{"compound": "orthorhombic Ba2SnBi2", "space_group": "Immm, no. 71", "system": "(0 0 1) face, t_film = 5.1 Å", "method": "r2SCAN+SOC", "D(E) averaged from about 0.2 eV below to about 0.2 eV above EF [states/eV per atom]": 0.959}
{"compound": "hexagonal Sc4InGeC2", "space_group": "P-6m2, no. 187", "system": "(11-20) face, t_film = 4.9 Å", "method": "DFT-PBEsol", "remark": "doubtful", "D(E) averaged from about 0.2 eV below to about 0.2 eV above EF [states/eV per atom]": 0.411}
{"compound": "tetragonal Ti5MoCu2", "space_group": "I4/mmm, no. 139", "system": "(1 0 0) face, t_film = 4.4 Å", "method": "DFT-PBEsol", "D(E) averaged from about 0.2 eV below to about 0.2 eV above EF [states/eV per atom]": 1.441}
{"compound": "tetragonal Nb4VRu", "space_group": "P4/mmm, no. 123", "system": "(1 0 1) face, t_film = 9.0 Å", "method": "hybrid DFT (HSE06)", "D(E) averaged from about 0.2 eV below to about 0.2 eV above EF [states/eV per atom]": 0.655}
{"compound": "cubic RhPtNiGa", "space_group": "F-43m, no. 216", "method": "DFT-PBEsol", "D(E) averaged from about 0.2 eV below to about 0.2 eV above EF [states/eV per atom]": 1.133, "mean Fermi velocity ⟨vF⟩ [10⁵ m/s]": 1.950, "electron spin polarization in an energy window around EF [%]": -63.96, "elastic stiffness c11 [GPa]": 229.4, "elastic stiffness c12 [GPa]": 229.9, "elastic stiffness c44 [GPa]": 123.4}
{"compound": "Sr2IrAuIn4", "space_group": "Amm2", "system": "(010) surface, 6.7 Å film", "method": "DFT (LDA)", "remark": "doubtful", "D(E) averaged from about 0.2 eV below to about 0.2 eV above EF [states/eV per atom]": 0.632}
{"compound": "monoclinic BaUTe4", "space_group": "C2/m, no. 12", "system": "(1 0 0) face, t_film = 12.3 Å", "method": "DFT-PBEsol", "D(E) averaged from about 0.2 eV below to about 0.2 eV above EF [states/eV per atom]": 1.270, "electron spin polarization in an energy window around EF [%]": 89.90, "highest spin moment of any atom [μB]": 2.150}
{"compound": "orthorhombic TaPd3", "space_group": "Pmmn, no. 59", "system": "(0 0 1) face, t_film = 9.7 Å", "method": "optB88-vdW", "D(E) averaged from about 0.2 eV below to about 0.2 eV above EF [states/eV per atom]": 0.617}
{"compound": "orthorhombic Sc3CAs", "space_group": "Cmcm, no. 63", "method": "SOGGA", "D(E) averaged from about 0.2 eV below to about 0.2 eV above EF [states/eV per atom]": 0.833}
{"compound": "monoclinic Ti3V2N4", "space_group": "C2/m, no. 12", "system": "(1 1 0) face, t_film = 11.1 Å", "method": "DFT (LDA)", "D(E) averaged from about 0.2 eV below to about 0.2 eV above EF [states/eV per atom]": 0.522}
{"compound": "orthorhombic ScNiP", "space_group": "Pnma, no. 62", "system": "(0 0 1) face, t_film = 10.5 Å", "method": "DFT (r2SCAN)", "D(E) averaged from about 0.2 eV below to about 0.2 eV above EF [states/eV per atom]": 0.531}
{"compound": "SrPt2InSb", "space_group": "P21/m", "system": "(010) surface, 6.8 Å film", "method": "HISS+SOC", "D(E) averaged from about 0.2 eV below to about 0.2 eV above EF [states/eV per atom]": 0.494}